α-cristobalite SiO2(101) with 4.9 single silanols per nm², C atom (in C7H11Ru; bonded to 3 H and C; one of 2 alike) of the adsorbed product of the step O-H* + Ru(EtCp)(dmpd) → O-Ru(dmpd)* + EtCpH (dmpd = 2,4-dimethylpentadienyl), coverage 0.61 per nm²
functional: r²SCAN ΔSCF on r²SCAN+rVV10 geometries
remark: its lab check passed, but had no case like this; the product may have lower forms
binding energy Eb of the carbon 1s level with respect to the vacuum level of the surface without adsorbates (calibrated to one measured line): 290.48 eV

amorphous InGaZnO4, O atom (neighbours Ga at 1.88 Å (which has 4 O), In at 2.06 Å (5 O), In at 2.10 Å (5 O); 2.52 Å from the defect) at an O vacancy holding one H (charge -1; as H on metal; the missing O was bonded to 1 In, 1 Ga and 1 Zn; nearest metals In at 1.9 Å, Ga at 2.1 Å, Zn at 2.1 Å, Ga at 2.8 Å and Ga at 3.2 Å)
functional: LAK ΔSCF on r²SCAN geometries
remark: not checked against measurements; a learned potential made the glass; it may ionize in a larger cell; metals trap two of the electrons, and in HSE06 such forms are almost never as stable as charge +1; without the cell's charged background, about 0.2 eV higher per unit of positive charge
EB(O 1s) − ⟨EB(O 1s, defect-free film)⟩: 0.01 eV

o-HfO2 (Pbcn), epitaxially strained to the (001) plane of the polar phase at -3% biaxial strain, in its own lowest-energy orientation
functional: DFT-r2SCAN
remark: not checked against measurements
film energy relative to the polar orthorhombic phase (Pca2_1) film: -50.9 meV per formula unit